Computed values

## amine-functionalized monoclinic HfO₂(001) bearing 3.8 bridging NH₂ and 3.8 bridging OH groups per square nanometer, Hf atom (in C6H18HfN3; bonded to 3 N, and to N and 2 O of the surface) of the adsorbed product of the step N-H* + Hf(NMe2)4 → N-Hf(NMe2)3* + HNMe2, coverage 0.95 per nm²
PBEsol ΔSCF on r2SCAN+rVV10 geometries results
remark: its lab check passed, but had no case like this; the surface is metastable, as it has a lower form; the product may have lower forms; less sure for a transition metal in a compound
Hf 4f7/2 relative binding energy (substrate line set to zero): -0.89 eV

## silanol-terminated SiO₂ (α-cristobalite, (101) face) with 4.9 single ≡Si–OH sites per nm², Hf atom (in C5H7HfO2; bonded to 2 O and 5 C, and to O of the surface) of the adsorbed product of the step O-Hf(C5H5)(NMe2)(OH)* + H2O → O-Hf(C5H5)(OH)2* + HNMe2 (earlier: HfCp(NMe2)3 binds at O-H and loses NMe2 as HNMe2, then H2O replaces the grafted group's NMe2 with OH, releasing HNMe2), coverage 0.61 per nm²
r2SCAN ΔSCF on r2SCAN+rVV10 geometries results
remark: not checked against measurements; the product may have lower forms; less sure for a transition metal in a compound
ΔBE(Hf 4f7/2) relative to Hf bonded to 3 N and 5 C in HfCp(NMe2)3(g): 1.94 eV
initial-state part of the Hf 4f7/2 shift (relative to Hf bonded to 3 N and 5 C in gaseous HfCp(NMe2)3): 1.93 eV
final-state (screening) part of the Hf 4f7/2 shift (relative to Hf bonded to 3 N and 5 C in gaseous HfCp(NMe2)3): 0.01 eV